| Compound | System | Functional | Remark | Thermochemical onset at 0 K [eV] |
|---|---|---|---|---|
| gas-phase dissociative electron attachment e⁻ + Cu(acac)(CNMe) → Cu(CNMe)⁻ (as loosely held pieces) + acac | CNMe: methyl isocyanide, acac: acetylacetonato | r2SCAN-D4//ωB97X-D3(BJ) | not checked against measurements | 3.95 |
| reaction Sc(NH₂)₃(g) + e⁻ → Sc(NH₂)₂⁺(g) + NH₂⁻(g) + e⁻ | - | B2GP-PLYP-D3(BJ)//ωB97X-D3(BJ) | not checked against measurements | 9.52 |
| gas-phase ion-pair formation e⁻ + SiMe2(NH2) → SiMe2⁺ + NH2⁻ + e⁻ | - | B2GP-PLYP-D3(BJ)//ωB97X-D3(BJ) | not checked against measurements | 10.46 |
| gas-phase dissociative electron attachment e⁻ + Mo(NMe2)4 → Mo(NMe2)3⁻ + NMe2 | - | ωB97M-V//ωB97X-D3(BJ) | not checked against measurements | 2.72 |
| dissociative ionization of gaseous GeF₂Br₂ into GeFBr₂ + F⁺ + 2 e⁻ by electron impact | - | ωB97M-V//ωB97X-D3(BJ) | not checked against measurements | 22.46 |
| gas-phase dissociative ionization e⁻ + Hdmae → (CH3)2NCHCH2OH⁺ + H + 2 e⁻ | parent molecule: 2-dimethylaminoethanol | PBE0-D3(BJ)//ωB97X-D3(BJ) | - | 9.10 |
| gas-phase dissociative ionization e⁻ + TiCp(NH2)3 → TiCp(NH2)2⁺ + NH2 + 2 e⁻ | - | PBE0-D3(BJ)//ωB97X-D3(BJ) | not checked against measurements | 9.28 |
| electron-attachment-induced fragmentation of gaseous Sb(OH) into OH⁻ and a neutral antimony atom | - | B2GP-PLYP-D3(BJ)//ωB97X-D3(BJ) | not checked against measurements | 1.29 |
| the gas-phase dissociative ionization e⁻ + IrCl2 → IrCl⁺ + Cl + 2 e⁻ | - | PBE0-D3(BJ)//ωB97X-D3(BJ) | not checked against measurements | 12.98 |
| gas-phase dissociative electron attachment e⁻ + Ni(acac)2 → Ni(acac) + acac⁻ | acac: acetylacetonato | ωB97M-V//ωB97X-D3(BJ) | not checked against measurements; a ground state's spin is unsure; spin-contaminated | 1.03 |
| electron-impact cracking of CF₃SF₅ gas to SF₅⁺ + CF₃ + 2e⁻ | parent molecule: trifluoromethylsulfur pentafluoride | PBE0-D3(BJ)//ωB97X-D3(BJ) | not checked against measurements | 12.27 |
| gas-phase dissociative electron attachment e⁻ + nPrSH → nPr⁻ + SH | parent molecule: 1-propanethiol | CCSD(T)//ωB97X-D3(BJ) | not checked against measurements | 3.14 |
| gas-phase dissociative electron attachment e⁻ + SiMe(OSiH3) → SiMe⁻ + SiH3O | - | r2SCAN-D4//ωB97X-D3(BJ) | not checked against measurements | 4.14 |
| gas-phase dissociative electron attachment e⁻ + Ge(tBu)Cl3 → Ge(tBu)Cl2 + Cl⁻ | - | r2SCAN-D4//ωB97X-D3(BJ) | not checked against measurements | 0.34 |
| O⁻ production by DEA to gas-phase TeO₂F₂ with TeOF₂ as the neutral fragment | - | B2GP-PLYP-D3(BJ)//ωB97X-D3(BJ) | not checked against measurements | 0.39 |
| the gas-phase dissociative electron attachment e⁻ + Mo(NtBu)Cl2 → Mo(NtBu)Cl + Cl⁻ | - | B2GP-PLYP-D3(BJ)//ωB97X-D3(BJ) | not checked against measurements | 0.79 |